{"formula": "Mg-substituted wurtzite BeO (41.7% cation-site substitution)", "case": "unstressed, one Be28Mg20O48 SQS, uniform polarity inversion across the flat-layer hexagonal state", "xc": "GGA-PBEsol", "remark": "not checked against measurements", "barrier height for polarization switching [meV per formula unit]": 159.3, "energy difference between the reversed and initial states at fixed dopant positions [meV per formula unit]": 1.8}
{"formula": "polar Pca2₁ ZrO2 with cation-site La and anion-site Cl fractions of 6.25% and 3.12% respectively", "case": "fully relaxed, single Zr30La2O62Cl2 SQS", "xc": "r2SCAN+rVV10", "average transverse effective charge Z*_T of La [e]": 4.35, "average transverse effective charge Z*_T of Zr [e]": 5.35, "average transverse effective charge Z*_T of O [e]": -2.69, "average transverse effective charge Z*_T of Cl [e]": -1.19}
{"formula": "InGaZnO4 quenched into the amorphous state at 270 K ps⁻¹", "case": "Ga atom (neighbours O at 1.82, 1.92, 1.95, 2.00 and 2.02 Å; nearest metal Ga at 2.78 Å; 6.78 Å from the defect) at an O vacancy holding one H (charge 0; as H on metal; the missing O was bonded to 2 In, 1 Ga and 1 Zn; nearest metals Ga at 1.8 Å, Zn at 2.0 Å, In at 2.3 Å, In at 3.6 Å and In at 3.7 Å)", "xc": "LAK on r2SCAN geometries", "remark": "a learned potential made the glass; this form is never the stable one in HSE06", "s-channel spin population in the atom's projector augmented-wave sphere [electrons]": 0.004, "atomic p spin population (PAW sphere) [electrons]": 0.005, "d-orbital spin population in the atom's PAW sphere [electrons]": 0.002}
{"formula": "NO adsorbed on Mo(110) precovered with 1.1 PhMe per nm²", "case": "1.75 nm² cell", "xc": "rev-vdW-DF2", "total net Bader charge summed over the adsorbate atoms [e]": -1.45, "ΔΦ (after minus before adsorption) [eV]": 0.07, "largest harmonic frequency of the adsorbed species [cm⁻¹]": 623}
{"formula": "Ta_Si at the (114)[1-10] symmetric tilt grain boundary in C11b WSi2", "case": "areal solute density 1/0.82 nm⁻²", "xc": "GGA-PBEsol", "remark": "not checked against measurements; the fracture surfaces are metastable", "ΔW_sep per solute atom (Rice-Wang), solute at the most stable site of either fracture surface, negative for embrittlement [eV]": -0.24}
{"formula": "4H-silicon carbide", "sg": "P6_3mc, no. 186", "case": "(Mg_Si + O_C) complex, 4H polytype, charge -1, spin 1/2, on the hexagonal site of C and the quasi-cubic site of Si, about Cs symmetry, nucleus: C with 4 Si at 1.88 to 1.90 Å, 4.45 Å from the atom with the most spin", "xc": "HSE", "¹³C Fermi contact term a [MHz]": 28.2, "¹³C anisotropic hyperfine parameter b (A∥ = a + 2b) [MHz]": 1.94, "spin-up minus spin-down electron count in the atom's Voronoi cell [electrons]": 0.022, "net s-electron spin within the atom's projector augmented-wave sphere [electrons]": 0.004, "PAW-sphere p spin population of the atom [electrons]": 0.011}
{"formula": "gallium arsenide", "sg": "F-43m, no. 216", "case": "ordered alloy with Mn substituting for 1 of 8 Ga atoms, neutral Ga7MnAs8 supercell, space group F-43m, (111)[11-2] shear, all other stress components relaxed", "xc": "GGA-PBEsol", "remark": "not checked against measurements; earlier instabilities weren't tested", "theoretical strength in shear τ_th (first local maximum of the Cauchy stress) [GPa]": 4.14, "engineering shear strain at peak shear stress [%]": 28, "ideal shear strength change (τ_alloy − τ_host)/τ_host [%]": -17.9}
{"formula": "bilayer of SnSSe (S-Sn-Se from the bottom) in AbC AbC stacking", "case": "stacking listed bottom to top, anions in uppercase", "xc": "r2SCAN+rVV10", "vdW gap d_vdW (atomic plane to atomic plane) [Å]": 3.085, "interlayer shear mode of rigid layers [cm⁻¹]": 17.4, "interlayer breathing frequency ω_LB in the rigid-layer model [cm⁻¹]": 28.1}
{"formula": "amorphous In-Ga-Zn oxide (In:Ga:Zn = 3:1:1)", "case": "In atom (bonded to 5 O; 3.88 Å from the defect) at an O vacancy with one H 2.9 Å away (charge -1; as H on metal; the missing O was bonded to 2 In, 1 Ga and 1 Zn; the metals nearest to the vacant site are Ga at 1.4 Å, In at 2.0 Å, In at 2.2 Å, Zn at 2.4 Å and Ga at 3.2 Å)", "xc": "r²SCAN", "remark": "not checked against measurements; a learned potential made the glass; the structure isn't a minimum in HSE06; it may ionize in a larger cell; metals trap two of the electrons, and in HSE06 such forms are almost never as stable as charge +1; without the cell's charged background, about 0.2 eV higher per unit of positive charge; with the core hole its sign may differ", "ΔE_B(In 1s, initial state) with respect to the pristine-film In average [eV]": 0.16, "initial-state In 1s core-level binding energy shift relative to the same atom in the defect-free structure [eV]": -0.16}
{"formula": "reaction Ni(CH2CHCH2)(Cp)* → Ni(Cp)* + CH2CHCH2* on Ni/Si-terminated NiSi(111) precovered with 4.3 I per nm²", "case": "A = 1.16 nm²", "xc": "harmonic transition-state theory on r2SCAN+rVV10//rev-vdW-DF2", "remark": "the same calculation in rev-vdW-DF2 missed its lab check on clean surfaces' barriers; the layer rearranges into a higher form than its reference, and a lower one may exist; any barrier to entering the layer is left out; may be too fast, as any rise to the separated fragments isn't counted", "log₁₀ of the reaction probability per gas-surface collision at 300 °C, without blocking by the layer": -6.4}
{"formula": "Si-Si bond oxidation step in aqueous H2SO5 for Si(OH)2-Si on a (100)-like edge of a ten-atom cage cluster cut from bulk Si and terminated with H", "case": "1 mol dm⁻³ preassociated etchant, 3 further water molecules treated explicitly, oxidation in more than one elementary step", "xc": "ωB97M-V/C-PCM//B3LYP-D4", "remark": "this method missed its lab check", "Gibbs free energy of activation ΔG‡ at 25 °C for the greatest climb from the reactants or any previously reached minimum [kJ mol⁻¹]": 86.5, "log10 of the reaction rate per bond in 1/s from the Eyring equation at 25 °C with the preassociated etchant complex at 1 M": -2.4}
{"formula": "AlBr adsorbed on Al-terminated D023-ZrAl3(110)", "xc": "RPBE//rev-vdW-DF2", "remark": "the same calculation in rev-vdW-DF2 missed its lab check on binding energies; some starts fell apart, so it may be short-lived", "free energy of adsorption with harmonic vibrational contributions at 200 °C and 10 Pa [eV]": -0.45, "free energy of adsorption with harmonic vibrational contributions at 300 °C and 10 Pa [eV]": -0.21, "free energy of adsorption with harmonic vibrational contributions at 400 °C and 10 Pa [eV]": 0.02}
{"formula": "hafnium oxide", "sg": "Pca2_1, no. 29", "case": "(C_O + C_O) complex, charge -1, at a 4-fold site of O, C1 symmetry, local vibrational mode: the highest of 2, mainly a stretch of C-C", "xc": "r²SCAN", "remark": "its lab check passed, but had no case like this", "harmonic wavenumber [cm⁻¹]": 1056, "wavenumber ν̃ in the harmonic approximation with both defect C atoms labelled with C-13 instead of C-12 [cm⁻¹]": 1015}
{"formula": "gas-phase oxidative addition Ru(CH3)Cp(CO) + CH3CH2I → Ru(C2H5)(CH3)CpI(CO)", "xc": "PBE0-D3(BJ)//ωB97X-D3(BJ)", "remark": "the same calculation in ωB97M-V missed its lab check on transition metals' reaction enthalpies", "enthalpy of reaction at 298 K [kJ mol⁻¹]": -101.6}
{"formula": "β-Ga2O3", "sg": "C2/m", "case": "Al on Ga's site next to Ti on Ga's site, charge 0, spin 1/2, on the Ga site with 6 O at a mean 2.00 Å and the Ga site with 6 O at a mean 2.00 Å, about C1 symmetry, nucleus: Ga with 4 O at 1.83 to 1.86 Å, 3.46 Å from the atom with the most spin", "xc": "PBEsol on HSE06 geometries", "remark": "rough, as it's sensitive to the k-mesh; the isotropic part lacks core polarization", "isotropic hyperfine parameter a(⁶⁹Ga) [MHz]": 3.62, "dipolar hyperfine coupling T(⁶⁹Ga) (A∥ = A_iso + 2T) [MHz]": 0.35}
{"formula": "amorphous InGaZnO_x (In/Ga/Zn molar ratio 2/1/3)", "case": "O atom (of a hydroxyl; neighbours Zn at 1.99 Å (which has 4 O), Zn at 2.13 Å (4 O), Zn at 2.16 Å (5 O); H at 0.987 Å; 0.99 Å from the defect) at interstitial H (charge +1; as a hydroxyl; nearest metals Zn at 2.3 Å, Zn at 2.5 Å, Zn at 2.5 Å, Zn at 2.6 Å and Ga at 2.8 Å)", "xc": "r2SCAN with a full core hole", "remark": "such values missed their lab check; a learned potential made the glass", "O K-edge onset energy relative to that of the same atom in the defect-free cell [eV]": 1.86, "ΔE_centroid (O K-edge XAS, relative to the same atom without the defect) [eV]": 0.81}
{"formula": "amorphous oxide of Ga and Zn in the atomic ratio 1:5", "case": "O atom (bonded to 4 Zn; 2.71 Å from the defect) at interstitial H (charge -1; as H on metal; nearest metals Zn at 1.6 Å, Zn at 1.6 Å, Zn at 2.8 Å, Zn at 2.9 Å and Zn at 3.2 Å)", "xc": "r²SCAN", "remark": "not checked against measurements; a learned potential made the glass; usually not the lowest form at this charge; includes a lasting rearrangement of the glass; without the cell's charged background, about 0.2 eV higher per unit of positive charge; with the core hole its sign may differ", "ΔE_B(O 1s, initial state) with respect to the pristine-film O average [eV]": -0.14, "initial-state O 1s core-level binding energy shift relative to the same atom in the defect-free structure [eV]": -0.06}
{"formula": "amorphous form of ZrF4", "case": "ligand transfer F* + Hhfac → hfac* + HF, which hands hfac to a top Zr atom (originally bonded to 6 F), cell area 1.39 nm²", "xc": "ωB97M-V//r2SCAN+rVV10", "remark": "r2SCAN+rVV10 missed its lab check on barriers; one site of one small amorphous model; the saddle may be that of another motion", "activation barrier relative to the adsorbed state [eV]": 0.64, "transition state energy with respect to the separated reactants [eV]": -0.62, "E_TS − E_products(ads) [eV]": 0.10}
{"formula": "SiO2/Si(111) interface", "case": "O atom (bonded to 2 Si at 1.60 Å with an angle of 134°; 3.0 Å from the defect's centre; 5.2 Å into the amorphous SiO2 from the other interface) at interstitial H (charge -1; 6.0 Å into the amorphous SiO2 from the interface) in a stack", "xc": "r2SCAN ΔSCF on HSE06 geometries", "remark": "atoms' shifts narrowly missed their lab check; one small model of the interface", "E_B − ⟨E_B⟩ for O 1s (average taken inside the amorphous SiO2 without the defect) [eV]": -0.84}
{"formula": "cobalt", "sg": "P6_3/mmc, no. 194", "case": "free-standing wire, 1.52 nm across and running along [2-1-10],, periodic cell containing 43 atoms", "xc": "RPBE on rescaled PBEsol geometries", "remark": "this method missed its lab check on elements' work functions", "work function [eV]": 4.45}
{"formula": "bare RuAl(110)", "case": "ordered monolayer of the thiol C11H25NS (R-SH → RS* + ½ H2, R = 11-aminoundecyl), 3.19 molecules per nm², 2 per cell", "xc": "rev-vdW-DF2", "remark": "not checked against measurements; r2SCAN+rVV10's magnetism here may be an artefact", "grafting energy per molecule from the vapour onto the ungrafted surface (favourable when negative) [eV]": -3.06, "area-normalised energy of reaction between the uncoated substrate and the vapour (negative when exothermic) [eV/nm²]": -9.8, "bare-substrate work function [eV]": 4.97}
{"formula": "Si3Ge:N (P-4m2, [N] = 1.9×10²⁰ cm⁻³, 0.521% of Si sites)", "case": "ordered alloy, periodic charge-neutral dopants, site bordering 4 Si, lattice of the undoped alloy from r2SCAN, site point group m, no spin-orbit coupling", "xc": "TASK on r2SCAN geometries", "remark": "not checked against measurements", "shift of the lowest majority-spin VBM-derived level upon doping [eV]": -0.025, "spectral weight of the lowest level of the split valence band edge (majority spin) [%]": 55, "dopant-induced shift ΔE of the second-lowest sublevel of the majority-spin valence-band edge [eV]": 0.044, "majority-spin spectral weight of the second-lowest level of the split valence band edge [%]": 38}
{"formula": "amorphous InGaZnO_x (In/Ga/Zn molar ratio 1/1/2)", "case": "Ga atom (bonded to 4 O; 3.80 Å from the defect) at an O vacancy holding one H (charge -1; as H on metal; the missing O was bonded to 2 Ga and 1 Zn; nearest metals Ga at 1.5 Å, Ga at 1.7 Å, Zn at 2.1 Å, Zn at 3.2 Å and Zn at 3.4 Å)", "xc": "HSE06 on r2SCAN geometries", "remark": "such values missed their lab check; a learned potential made the glass; metals trap two of the electrons, and in HSE06 such forms are almost never as stable as charge +1", "⁷¹Ga quadrupolar coupling constant C_Q [MHz]": -8.9}
{"formula": "Ni2Al3", "sg": "P-3m1, no. 164", "case": "Pd diffusion by exchange with a vacancy, substitutional on the Ni site, paired with a Ni vacancy, chemical potentials limited by the elemental phases or spontaneous vacancy formation, competing compounds neglected", "xc": "r²SCAN", "remark": "this method missed its lab check; the whole cell distorts, so it may depend on the cell's size; diffusion in real samples may be far faster", "Ni-rich activation energy for diffusion via equilibrium vacancies [eV]": 4.69, "Al-rich activation energy for diffusion via equilibrium vacancies [eV]": 3.10}